DFT results

* ordered Hg0.8Cd0.2S (P3m1): r2SCAN+SOC (remark: The undoped crystal's own electrons and holes change the coefficient by 10 μV/K or more up to 10¹⁹ per cm³ at 300 K, up to 10²⁰ at 600 K and up to 10²⁰ at 900 K, and the second set's often at heavier doping and lower temperature too. Those values, of which some even have their sign reversed, hang on the gap, and on giving electrons and holes the same relaxation time. r2SCAN usually makes a gap too narrow. HSE06 gives these bands a gap of 0.64 eV) undoped carriers of each sign (300 K) 3.6e+17 per cm³, undoped carriers of each sign (600 K) 2.5e+18 per cm³, undoped carriers of each sign (900 K) 7.1e+18 per cm³
* PtGeSe (Pca2_1): HSE06+SOC undoped carriers of each sign (600 K) 7.7e+15 per cm³, undoped carriers of each sign (900 K) 3.3e+17 per cm³
* CaCuP (P6_3/mmc): HSE06+SOC undoped carriers of each sign (300 K) 9.1e+15 per cm³, undoped carriers of each sign (600 K) 1.5e+18 per cm³, undoped carriers of each sign (900 K) 1e+19 per cm³
* β-PtO2 (Pnnm): r2SCAN+SOC (remark: The undoped crystal's own electrons and holes change the coefficient by 10 μV/K or more up to 10¹⁸ per cm³ at 600 K and up to 10²⁰ at 900 K, and the second set's often at heavier doping and lower temperature too. Those values, of which some even have their sign reversed, hang on the gap, and on giving electrons and holes the same relaxation time. r2SCAN usually makes a gap too narrow. HSE06 gives these bands a gap of 2.04 eV) undoped carriers of each sign (600 K) 3.6e+17 per cm³, undoped carriers of each sign (900 K) 9.9e+18 per cm³
* CaCuAs (P6_3/mmc): r2SCAN+SOC (remark: The undoped crystal's own electrons and holes change the coefficient by 10 μV/K or more up to 10¹⁹ per cm³ at 300 K, up to 10¹⁹ at 600 K and up to 10²⁰ at 900 K, and the second set's often at heavier doping and lower temperature too. Those values hang on the gap, and on giving electrons and holes the same relaxation time. r2SCAN usually makes a gap too narrow. HSE06 gives these bands a gap of 0.48 eV) undoped carriers of each sign (300 K) 3.2e+18 per cm³, undoped carriers of each sign (600 K) 2.2e+19 per cm³, undoped carriers of each sign (900 K) 5.8e+19 per cm³
* Ca3Ni7B2 (R-3m): r2SCAN+SOC (remark: The undoped crystal's own electrons and holes change the coefficient by 10 μV/K or more up to 10²¹ per cm³ at 300 K, up to 10²¹ at 600 K and up to 10²¹ at 900 K, and the second set's often at heavier doping and lower temperature too. Those values, of which some even have their sign reversed, hang on the overlap, and on giving electrons and holes the same relaxation time. r2SCAN can close a real gap. HSE06 gives these bands no gap) undoped carriers of each sign (300 K) 6.4e+20 per cm³, undoped carriers of each sign (600 K) 8.4e+20 per cm³, undoped carriers of each sign (900 K) 1.2e+21 per cm³
* Ba4O3 (P-43m): r2SCAN+SOC (remark: The undoped crystal's own electrons and holes change the coefficient by 10 μV/K or more up to 10¹⁸ per cm³ at 300 K, up to 10¹⁹ at 600 K and up to 10²⁰ at 900 K, and the second set's often at heavier doping and lower temperature too. Those values, of which some even have their sign reversed, hang on the gap, and on giving electrons and holes the same relaxation time. r2SCAN usually makes a gap too narrow. HSE06 gives these bands a gap of 0.46 eV) undoped carriers of each sign (300 K) 9.8e+16 per cm³, undoped carriers of each sign (600 K) 7.1e+18 per cm³, undoped carriers of each sign (900 K) 4e+19 per cm³
* BaP3 (P21/c): r2SCAN+SOC undoped carriers of each sign (900 K) 2.5e+16 per cm³
* CaBi4S7 (Cm): HSE06+SOC undoped carriers of each sign (600 K) 2.3e+15 per cm³, undoped carriers of each sign (900 K) 1.5e+17 per cm³
* Ga2TeSe4 (I4/m): r2SCAN+SOC undoped carriers of each sign (900 K) 4.6e+15 per cm³
* ScAsS3 (Pnma): HSE06+SOC undoped carriers of each sign (900 K) 1.4e+16 per cm³
* Y2Ag2Te3Se (Cm): HSE06+SOC undoped carriers of each sign (600 K) 2.4e+14 per cm³, undoped carriers of each sign (900 K) 2.5e+16 per cm³